DFT results

compound	symmetry	case	functional	remark	result
reaction Zr(MeCp)2(CH3)* → Zr(MeCp)2* + CH3* on Si-terminated ZrSi2(021) (axes c < a < b)	-	-	optB88-vdW//rev-vdW-DF2	the same calculation in rev-vdW-DF2 missed its lab check; the barrier may be too low, as DFT didn't follow the whole path	activation barrier from the adsorbed reactant 0.46 eV
substitutional Ta on a top-layer Ti site of the Si/Ti-terminated C54 TiSi2(131) surface	-	cell edges a₀ < b₀ < c₀	rev-vdW-DF2	this method missed its lab check on pure metals	substitution energy (Ta taken from solid Ta, Ti returned to solid Ti) 0.87 eV; segregation energy (from the like site 4.6 Å deep, negative if this site is favored) 0.64 eV
AlN	P63mc, #186	(10-10) cleavage with Si replacing N atoms at the fracture plane, hexagonal wurtzite, silicon at 1.62 atoms per nm² or 1 per 4 primitive cells in the plane, uncharged cell, split between atomic planes 1.79 Å apart exposing Al and N on both surfaces, Si on the relaxed free surface after separation	r²SCAN	-	Bader charge of Si -1.82 e; shortest Si-Al distance 2.39 Å; height of Si above the outermost host atom 1.14 Å; magnetic moment of Si 0.22 μB
vacancy-compensated Sr-doped Pca2₁ ZrO2, Sr on 6.25% of cation sites and vacancies on 3.12% of O sites	-	ε = +2% (biaxial), (001) film, Zr30Sr2O62 SQS supercell, uniform P reversal, oxygen moving across the cation planes via a Pbcm structure	LDA	not checked against measurements	switching barrier 117.6 meV per formula unit; energy of the reversed state relative to the start, with the dopants left in place 0.0 meV per formula unit; spontaneous polarization (half the charge switched along c) 63.7 μC/cm²
otherwise H-covered Si(110)	-	band of the Ge-Si stretch of SiH2 bonded to Cl and Ge (one mode per cell) at the reacting site after the step SiH2Cl2(g) → SiH2Cl* + Cl* (at two bonded surface atoms (bare Si and bare Ge)), 1.3 nm² cell	r²SCAN+rVV10	the product may have lower forms	mean length of the stretching bonds 2.401 Å; Cartesian force constant between the bond's two atoms (along the bond) 7.7 eV/Å²
the reactant complex of the gas-phase ligand exchange Mo(CH2CHCH2)Cp(CO)2 + AlI3 → MoCpI(CO)2 + Al(CH2CHCH2)I2	-	singlet	ωB97M-V//ωB97X-D3(BJ)	not checked against measurements	enthalpy at 298 K relative to the separated reactants -89.6 kJ/mol
amorphous In-Zn oxide (In:Zn = 1:5)	-	O atom (bonded to 4 Zn; 3.68 Å from the defect) at interstitial H (charge +1; as a hydroxyl; nearest metals Zn at 2.2 Å, Zn at 2.4 Å, Zn at 2.5 Å, Zn at 2.6 Å and Zn at 3.0 Å)	r²SCAN	such values missed their lab check; a learned potential made the glass; includes a lasting rearrangement of the glass	quadrupole coupling C_Q of ¹⁷O 4.19 MHz; field-gradient asymmetry η 0.25
Rh(111)-supported Bi5 cluster	-	most stable cluster geometry obtained, surface reaction not included	GGA-PBEsol	the same calculation in r2SCAN+rVV10 missed its lab check; a larger cell may hold a lower, longer shape	binding energy per atom against isolated adatoms (positive if bound) -0.06 eV; energy to detach one atom as an isolated adatom -0.20 eV; binding energy per atom against free atoms (positive if bound) 4.59 eV; energy to split into adsorbed clusters of 3 and 2 atoms -0.31 eV
amorphous SiO2 of ordinary density, built by bond switching	-	reaction Si-O + H2 → Si-H + H-O of one molecule with one Si-O bond, at one 1.62 Å bond picked for a low transition state, with the attacked Si bonded to 4 O, and the leaving O to 2 Si at an angle of 122° to the bond	PBE0-D3(BJ) on r²SCAN+rVV10 geometries	the same calculation in r2SCAN+rVV10 missed its lab check on reaction energies; the glass is a bond-switching model; the attacked bond doesn't fully break	reaction energy (from the free gas and the empty glass, negative if favourable) 0.93 eV
the reaction SiH3N(CH3)2* → SiH2N(CH3)2* + H* on Si-terminated CoSi2(111) precovered with 1.3 iPr-amd per nm²	-	1.49 nm² cell, iPr-amd: N,N'-diisopropylacetamidinate	optB88-vdW//rev-vdW-DF2	the same calculation in rev-vdW-DF2 missed its lab check on clean surfaces' barriers; it may split as it lands	activation barrier from the adsorbed reactant 0.61 eV
B diffusion into the Cu(100) surface	-	1.7 B/nm², most stable site at depth ≤ 2.15 Å → most stable site at 2.15–4.3 Å depth	r²SCAN+rVV10 + harmonic transition-state theory on rescaled rev-vdW-DF2 geometries and vibrations	not checked against measurements; a host atom moved far off its site; metastable, as a structure with a displaced host atom lies lower; a whole plane shifted sideways, so it may depend on the slab's size	log10 of the rate constant in s⁻¹ (200 °C) 2.4; log10 of the rate constant in s⁻¹ (300 °C) 4.2; log10 of the rate constant in s⁻¹ (400 °C) 5.5
TaI2* dissociation to TaI* + I* over Al-precovered, Al-terminated Al3Ta(110) (17.2 adatoms/nm²)	-	cell cross-section 1.4 nm^2	harmonic transition-state theory on r²SCAN+rVV10//rev-vdW-DF2	the same calculation in rev-vdW-DF2 missed its lab check on clean surfaces' barriers; the surface itself rearranges; an adsorbed state may be short-lived; the products may have a lower form, or attract	log10 of the backward rate constant in s⁻¹ (300 °C, per site at unit coverages) 13.1
adsorbate-free Pd (111) facet	-	Si atom (in C6H18N3Si; bonded to 3 N, and to 2 Pd of the surface) of reacted SiH(NMe2)3 (split into C6H18N3Si (on Pd) and H (on Pd)), surface coverage 0.95 nm⁻²	r²SCAN+rVV10	other products may be lower	shortest bond length Si-N 1.73 Å; longest bond length Si-N 1.82 Å; shortest bond length Si-Pd (to the surface) 2.31 Å; longest bond length Si-Pd (to the surface) 2.61 Å; height above the adsorbate-free surface's top heavy atom 2.1 Å
oxidation by aqueous H2SO5 of the Si-Si bond at a (100)-like SiH(OH)-Si edge site of the H-terminated Si10 cage model of silicon	-	microsolvated by 3 additional waters, 1 M etchant with its components preassociated, oxidation via a stepwise route	B3LYP-D4/C-PCM	this method missed its lab check	Gibbs energy rise at 25 °C (between the two points that set ωB97M-V's barrier) 103.4 kJ/mol
SrF2	Fm-3m, #225	fluorite structure, (001)[110] shear, other stress components relaxed	r²SCAN	-	volume change (at 1.4% shear strain) 0.0 %; volume change (at 3.5% shear strain) 0.0 %; volume change (at 7% shear strain) 0.1 %; volume change (at 10.5% shear strain) 0.3 %; volume change (at 14% shear strain) 0.5 %; volume change (at 17.5% shear strain) 0.7 %
(100) surface of Si0.5Ge0.5 with each dimer capped by OH at silicon and H at germanium, the groups alternating sides along the row	-	N atom (in C6H18N3Ti; bonded to 2 C and Ti; one of 3 alike) of the adsorbed product of the step O-H* + Ti(NMe2)4 → O-Ti(NMe2)3* + HNMe2, surface coverage 0.82 nm⁻²	HSE06 ΔSCF on r²SCAN+rVV10 geometries	its lab check passed, but had no case like this; one random arrangement of the alloy; the product may have lower forms	core-level N 1s binding energy (from the vacuum level of the adsorbate-free surface, calibrated to one measured line) 402.42 eV